Computed values

Crystal	System	measured	Method	Remark	Result
polar orthorhombic (Pca21) ZrO2 with Lu on 6.25% of the cation sites and Ta on 6.25% of the cation sites	stress-free, one quasi-random Zr28Lu2Ta2O64 cell	-	DFT-LDA	not checked against measurements	lattice constant a 5.211 Å; lattice constant b 5.015 Å; lattice constant c 5.031 Å
Hf0.5Zr0.5O2 (polar orthorhombic, Pca2_1) with Mg on 3.12% of cation sites and O-site vacancies of which 1.56% of O sites are compensating and 3.12% uncompensated	stress-free, one quasi-random Zr16Hf15MgO61 cell	-	r²SCAN+rVV10	not checked against measurements	lattice constant a 5.222 Å; lattice constant b 5.036 Å; lattice constant c 5.063 Å
Ba-alloyed SrTiO3 perovskite with 1 Ba on the Sr sublattice per 4 formula units	(001) film at +2% biaxial strain, space group Pm, pseudocubic axes a ≤ b	-	DFT (PBEsol)	not checked against measurements; functionals give different space groups; for one orientation of the dopants	lattice constant a 3.996 Å; lattice constant b 3.996 Å; lattice constant c 3.858 Å; volume per formula unit 61.60 Å³; mean bond angle at the anions that join octahedra 171.1 degrees
CsCl-type AgSc	-	a = 3.412 Å (CsCl type, 298 K)	DFT (PBEsol)	-	lattice constant a 3.383 Å